Simulation summary

formula; symmetry; case; functional; substitutional energy [eV]
Mg4Pd3; R-3; Li substituting for Pd, 1 in 12; DFT-HSE06; 1.39